DFT results

Task: estimate the PBE result for WTiO4 (Cmmm) (-2% biaxial strain in the (010) plane).
Answer: unit cell dimension a 6.543 angstrom, lattice parameter b 6.974 angstrom, c lattice constant 2.811 angstrom, calculated density 7.654 g/cm³, mean nearest-neighbor separation 1.965 angstrom and shortest O–X distance (X in the first shell) 1.933 angstrom

Task: estimate the r2SCAN result for SnSi5 (P2_1/m, monoclinic) (under biaxial strain of -2% in the (001) plane).
Answer: unit cell dimension a 5.512 angstrom, lattice parameter b 3.891 angstrom, c lattice constant 12.07 angstrom, calculated density 3.324 g/cm³, mean nearest-neighbor separation 2.370 angstrom and shortest Si–X distance (X in the first shell) 2.331 angstrom